Calculated properties

clean (110) surface of molybdenum, Hf atom (bonded to 3 N and C, and to 3 Mo of the surface) of intact adsorbed HfCp(NMe2)3, areal coverage of 0.89 per square nanometer / r²SCAN+rVV10 (remark: partly dissociated, with a bond stretched by over 18%) / d_min(Hf–N): 2.04 Å / max. Hf-N bond distance: 2.24 Å / hafnium–carbon bond length: 2.88 Å / shortest Hf–Mo bond length to the surface: 3.03 Å / maximum Hf–Mo bond distance to the substrate: 3.23 Å / perpendicular height above the outermost heavy atom of the adsorbate-free substrate: 2.6 Å